Calculated properties

Cd3HgTl4Cl4 [I-42m], +1.2% biaxial strain in the (001) plane / HSE06 / E_strained − E_unstrained 1.139 meV per atom / half-trace of the in-plane stress tensor (compression negative) 0.474 GPa
ZrMo₃Ga₂C₂ [P3m1] / r²SCAN+SOC / enthalpy of formation -0.34 eV atom⁻¹
Ti₂ZnGe₃ [Amm2], (100) biaxial strain, ε = -1% / TASK / average DOS within approximately ±0.2 eV of the Fermi level 0.441 states/eV per atom
AgInTeSe [P1] / optB88-vdW (remark: doubtful: it includes the strain energy of another functional's geometry) / enthalpy of formation -0.23 eV atom⁻¹
Nb₅Pd [Cmmm] / HSE06 / lowest optical phonon frequency at Γ (imaginary shown as negative) 104.8 1/cm
Rb₃RhH₆ [Fm3̄m], uniaxial strain ε = -0.8% along [110] / r2SCAN / E_strained − E_unstrained 0.119 meV per atom / tension-positive uniaxial stress -0.292 GPa
Pd5In [R32] / HSE06 / average DOS within approximately ±0.2 eV of the Fermi level 0.407 states/eV per atom
Ta₂WTi₃ [Amm2] / LAK (remark: doubtful: it includes the strain energy of another functional's geometry) / enthalpy of formation 0.08 eV atom⁻¹
hafnium ditelluride [P6₃mc], (0001) biaxial strain, ε = +2% / HSE06 / calculated E_gap 0.34 eV
CuIn₂AsSe₂ [I4̄m2] / PET-OMat-S+D3(BJ) (machine-learned potential) / enthalpy of formation -0.30 eV atom⁻¹
MoCo₃ [I4/mmm], at the lattice parameters of MoPt₃ / PBEsol (remark: without LO-TO splitting) / top zone-centre optical mode 128 1/cm
In₄NP₃ [Amm2] / HSE12+SOC / average volume per atom 22.7 Å³/atom